Computed values

rSCAN predicts that B$_5$P$_2$AsSb$_2$ in P1, triclinic (remark: doubtful: it includes the strain energy of another functional's geometry) has a ΔE$_f$ of -0.03 eV/atom.

optB86b-vdW predicts that Sn$_3$La$_4$ in I$\bar{4}$3d, cubic (remark: doubtful: it includes the strain energy of another functional's geometry) has a ΔE$_f$ of -0.82 eV/atom.

MS1 gives AlFe$_3$Nb$_2$ in P6$_3$/mmc, hexagonal (remark: doubtful: it includes the strain energy of another functional's geometry) a ΔE$_f$ of -0.27 eV/atom.

DFT-PBEsol gives AuBi2As in R3m a ΔE$_f$ of 0.06 eV/atom.